First-principles data

crystal, symmetry, case, theory, remark, result
GaN, -, "Mg atom occupying a Ga lattice site complexed with a Fe atom occupying a Ga lattice site (Mg(Ga)–Fe(Ga)), charge 0, spin 2, about Cs symmetry, nucleus: Ga with 4 N at 1.94 to 1.96 Å, 3.21 Å from the atom with the most spin, mean of 2 alike", HSE06, the isotropic part lacks core polarization, smallest-magnitude principal value of the ⁶⁹Ga hyperfine tensor 8.27 MHz; intermediate-magnitude principal value of the ⁶⁹Ga hyperfine tensor 9.18 MHz; principal value of A(⁶⁹Ga) with the greatest magnitude 12.9 MHz
Al3Sc, "Pm-3m, no. 221", "Zr diffusing by the vacancy mechanism, starting from an Zr_Al–V_Al pair, whose minimum-energy arrangement puts Zr on the Sc sublattice", PBEsol on r2SCAN geometries, the same calculation in r2SCAN missed its lab check; an upper bound, diffusion activation energy at constant vacancy concentration 0.99 eV